ordered CaGa1.5Al2.5 [Ibam]
functional: r2SCAN meta-GGA
Ca 3d partial density of states at the Fermi level per eV per Ca atom: 0.16
Ga 4s partial density of states at the Fermi level per eV per Ga atom: 0.060
Ga 4p partial density of states at the Fermi level per eV per Ga atom: 0.16
Al 3p partial density of states at the Fermi level per eV per Al atom: 0.15

SrSc5In3 [P63/mcm]
functional: r2SCAN meta-GGA
Sc 3d partial density of states at the Fermi level per eV per Sc atom: 1.09
Sr 4d partial density of states at the Fermi level per eV per Sr atom: 0.42
In 5s partial density of states at the Fermi level per eV per In atom: 0.005
In 5p partial density of states at the Fermi level per eV per In atom: 0.15

In4IrPd2 [I4/mmm]
functional: r2SCAN meta-GGA
Ir 5d partial density of states at the Fermi level per eV per Ir atom: 1.23
Pd 4d partial density of states at the Fermi level per eV per Pd atom: 0.29
In 5s partial density of states at the Fermi level per eV per In atom: 0.075
In 5p partial density of states at the Fermi level per eV per In atom: 0.40

Y3Au4In2 [Amm2]
functional: r2SCAN meta-GGA
Y 4d partial density of states at the Fermi level per eV per Y atom: 0.87
Au 5d partial density of states at the Fermi level per eV per Au atom: 0.070
In 5s partial density of states at the Fermi level per eV per In atom: 0.042
In 5p partial density of states at the Fermi level per eV per In atom: 0.62

Sr2AgSn2 [C2/m]
functional: r2SCAN meta-GGA
Sr 4d partial density of states at the Fermi level per eV per Sr atom: 0.30
Ag 4d partial density of states at the Fermi level per eV per Ag atom: 0.063
Sn 5s partial density of states at the Fermi level per eV per Sn atom: 0.015
Sn 5p partial density of states at the Fermi level per eV per Sn atom: 0.52

Ga2Ni4Ti3 [P-3m1]
functional: r2SCAN meta-GGA
Ti 3d partial density of states at the Fermi level per eV per Ti atom: 0.91
Ni 3d partial density of states at the Fermi level per eV per Ni atom: 0.65
Ga 4s partial density of states at the Fermi level per eV per Ga atom: 0.020
Ga 4p partial density of states at the Fermi level per eV per Ga atom: 0.27

LaMgNi [Pmma]
functional: r2SCAN meta-GGA
La 5d partial density of states at the Fermi level per eV per La atom: 1.03
La 4f partial density of states at the Fermi level per eV per La atom: 0.11
Ni 3d partial density of states at the Fermi level per eV per Ni atom: 0.33

Sc4RhCu2In [R-3m]
functional: r2SCAN meta-GGA
Sc 3d partial density of states at the Fermi level per eV per Sc atom: 0.75
Rh 4d partial density of states at the Fermi level per eV per Rh atom: 0.17
Cu 3d partial density of states at the Fermi level per eV per Cu atom: 0.11
In 5s partial density of states at the Fermi level per eV per In atom: 0.014
In 5p partial density of states at the Fermi level per eV per In atom: 0.29

Ir8Mg3Sc [P3m1]
functional: r2SCAN meta-GGA
Sc 3d partial density of states at the Fermi level per eV per Sc atom: 0.28
Ir 5d partial density of states at the Fermi level per eV per Ir atom: 0.70

Rh6Si5Y3 [Pmmn]
functional: r2SCAN meta-GGA
Y 4d partial density of states at the Fermi level per eV per Y atom: 0.46
Rh 4d partial density of states at the Fermi level per eV per Rh atom: 0.31
Si 3p partial density of states at the Fermi level per eV per Si atom: 0.27

Ti4CrTc5 [P4/mmm]
functional: r2SCAN meta-GGA
Ti 3d partial density of states at the Fermi level per eV per Ti atom: 0.45
Cr 3d partial density of states at the Fermi level per eV per Cr atom: 0.63
Tc 4d partial density of states at the Fermi level per eV per Tc atom: 0.80

Ru4Y5Zn [P4/mmm]
functional: r2SCAN meta-GGA
Y 4d partial density of states at the Fermi level per eV per Y atom: 0.51
Ru 4d partial density of states at the Fermi level per eV per Ru atom: 0.58
Zn 3d partial density of states at the Fermi level per eV per Zn atom: 0.014

AuCu4Mn [Pmmm]
functional: r2SCAN meta-GGA
Mn 3d partial density of states at the Fermi level per eV per Mn atom: 0.40
Cu 3d partial density of states at the Fermi level per eV per Cu atom: 0.088
Au 5d partial density of states at the Fermi level per eV per Au atom: 0.097

Ba2Ni5Sn4 [C2/m]
functional: r2SCAN meta-GGA
Ba 5d partial density of states at the Fermi level per eV per Ba atom: 0.46
Ni 3d partial density of states at the Fermi level per eV per Ni atom: 0.66
Sn 5s partial density of states at the Fermi level per eV per Sn atom: 0.046
Sn 5p partial density of states at the Fermi level per eV per Sn atom: 0.45

Ba8Ni2Au [C2/m]
functional: r2SCAN meta-GGA
Ba 5d partial density of states at the Fermi level per eV per Ba atom: 0.71
Ni 3d partial density of states at the Fermi level per eV per Ni atom: 0.17
Au 5d partial density of states at the Fermi level per eV per Au atom: 0.037

GeMn [P6_3/mmc]
functional: r2SCAN meta-GGA
Mn 3d partial density of states at the Fermi level per eV per Mn atom: 0.23
Ge 4s partial density of states at the Fermi level per eV per Ge atom: 0.038
Ge 4p partial density of states at the Fermi level per eV per Ge atom: 0.23